Computed values

## monoclinic TlFeSe2 (thallium iron selenide) (space group #12), -3% uniaxial strain along [010]
DFT-HSE06 results
remark: not the ground state; doubtful: this method may have relaxed the cell to another structure than the given one
electronic density of states near the Fermi level (within about 0.2 eV): 0.177 states/eV per atom

## cubic Sr2MnNbO6 (strontium manganese niobium oxide) (space group #225), started as Fm-3m
DFT (LDA) results
electronic density of states near the Fermi level (within about 0.2 eV): 0.300 states/eV per atom
spin polarisation of the electronic states near the Fermi level: 16.25 %
max. atomic spin moment ms: 2.825 μB

## ScNi2Pt2Au (space group Imm2)
r2SCAN+rVV10 results
electronic density of states near the Fermi level (within about 0.2 eV): 0.704 states/eV per atom

## CuS2 (space group R-3m)
rev-vdW-DF2 results
electronic density of states near the Fermi level (within about 0.2 eV): 0.622 states/eV per atom
⟨vF⟩: 5.389 10⁵ m/s

## monoclinic Ag2Sb2SeS5 (space group #8), at 3 GPa
DFT-HSE06 results
electronic density of states near the Fermi level (within about 0.2 eV): 0.405 states/eV per atom

## monoclinic intermetallic La2Zn2Cu (space group #12)
r2SCAN+SOC results
electronic density of states near the Fermi level (within about 0.2 eV): 0.722 states/eV per atom

## tetragonal MgZr4N5 (magnesium zirconium nitride) (space group #87)
PBEsol+SOC results
electronic density of states near the Fermi level (within about 0.2 eV): 0.226 states/eV per atom

## rock-salt AlP (space group Fm-3m)
DFT-HSE06 results
electronic density of states near the Fermi level (within about 0.2 eV): 0.241 states/eV per atom
⟨vF⟩: 7.250 10⁵ m/s

## orthorhombic V3WCN2 (space group #44)
revTPSS results
electronic density of states near the Fermi level (within about 0.2 eV): 0.571 states/eV per atom

## tetragonal intermetallic Pd5SnPb (space group #123), +1% uniaxial strain along [001]
DFT-r2SCAN results
electronic density of states near the Fermi level (within about 0.2 eV): 0.253 states/eV per atom
strain energy Es: 0.452 meV atom⁻¹
uniaxial stress (tension positive): 0.854 GPa

## orthorhombic RuOCl2 (space group #71), at 6 GPa
HSE06+D3(BJ) results
electronic density of states near the Fermi level (within about 0.2 eV): 0.185 states/eV per atom
⟨vF⟩: 9.379 10⁵ m/s

## tetragonal SrZrSb (strontium zirconium antimonide) (space group #139)
DFT-r2SCAN results
electronic density of states near the Fermi level (within about 0.2 eV): 0.880 states/eV per atom

## cubic intermetallic MgZrPdHg (space group #216)
M06-SX results
electronic density of states near the Fermi level (within about 0.2 eV): 0.356 states/eV per atom
⟨vF⟩: 7.292 10⁵ m/s

## monoclinic intermetallic YScTi4Co2 (space group #6), at 10 GPa
SOGGA11 results
remark: doubtful: the average over energy may be far from the value at the Fermi level itself, and can even change the other way
electronic density of states near the Fermi level (within about 0.2 eV): 1.203 states/eV per atom

## tetragonal Ti2Fe2RhCuAl2 (space group #115)
DFT-r2SCAN results
remark: doubtful
electronic density of states near the Fermi level (within about 0.2 eV): 0.391 states/eV per atom

## W2RuPt (space group P4/mmm)
r2SCAN-L results
remark: doubtful
electronic density of states near the Fermi level (within about 0.2 eV): 0.489 states/eV per atom